intermetallic CoCuSn₂ [P3̄m1] / PBEsol / enthalpy of formation: -0.08 eV/atom
barium titanium tin sulfide (Ba₄TiSn₃S₁₂) [I4mm] / SevenNet-l3i5 (machine-learned potential) / enthalpy of formation: -1.17 eV/atom
Hf₂PtS₂Se₄ [Cm] / rev-vdW-DF2 / enthalpy of formation: -1.07 eV/atom
intermetallic Ir₄Pt₄Cu₃Ni₃ [P1] / PBEsol / enthalpy of formation: 0.04 eV/atom
magnesium hafnium oxide (MgHf₂O₅) [Cmcm] / SevenNet-0 (machine-learned potential) / enthalpy of formation: -3.36 eV/atom
chromium gold gallium carbide (Cr₄AuGaC₂) [P6̄m2] / HSE06 (remark: doubtful: it includes the strain energy of another functional's geometry) / enthalpy of formation: 0.50 eV/atom
lead magnesium sulfide (Pb₄MgS₅) [I4] / WC (remark: doubtful: it includes the strain energy of another functional's geometry) / enthalpy of formation: -0.84 eV/atom
intermetallic Ni₈Cu [I4/mmm] / SevenNet-l3i5 (machine-learned potential) / enthalpy of formation: 0.00 eV/atom
intermetallic CaMgLa₂ [P4/mmm] / r2SCAN / enthalpy of formation: -0.02 eV/atom
barium thallium antimonide (BaTlSb) [P6₃mc] / rMS-RPBEl (remark: doubtful: it includes the strain energy of another functional's geometry) / enthalpy of formation: -0.69 eV/atom
BaTiAsPO₈ [P3] / LDA / enthalpy of formation: -2.70 eV/atom
SnGeC₅Si [I4̄] / PBEsol / enthalpy of formation: 0.66 eV/atom
Pd₂GeSi [P4mm] / OFR2 (remark: doubtful: it includes the strain energy of another functional's geometry) / enthalpy of formation: -0.40 eV/atom
intermetallic TaMoNiAl [F4̄3m] / PET-OMat-S (machine-learned potential) / enthalpy of formation: -0.15 eV/atom
calcium lanthanum bismuth oxide (Ca₂LaBiO₆) [R3̄] / LDA (remark: doubtful: it includes the strain energy of another functional's geometry) / enthalpy of formation: -2.54 eV/atom
Ca₄Zn₂N₂BiSb [Pm] / rev-vdW-DF2 (remark: doubtful: it includes the strain energy of another functional's geometry) / enthalpy of formation: -0.82 eV/atom